First-principles data

1. CaScAl2 in P4/mmm, #123: r2SCAN meta-GGA real permittivity ε′ at 633 nm 2.8, ε″(633 nm) 25
2. K2LuIrO6 in Fm-3m: r2SCAN meta-GGA real permittivity ε′ at 633 nm 3.4, ε″(633 nm) 10